Calculated properties

| formula | space group | theory | remark | result |
|---|---|---|---|---|
| Nb2CSe2 | P-3m1, trigonal | r²SCAN | doubtful: it includes the strain energy of another functional's geometry | ΔEf -0.93 eV per atom |
| W2HfS5Te | P3m1, trigonal | r²SCAN+D3(BJ) | - | D(E) averaged from about 0.2 eV below to about 0.2 eV above EF 0.156 states/eV per atom |